Calculated properties

O1-CoO₂, two-dimensional crystal, number of layers: 4 by LDA (VWN) => calculated band gap 0.00 eV
GaAlP2 (space group P3m1), (11-20) surface, 5.8 Å film by LAK => ionization potential (IP) 6.07 eV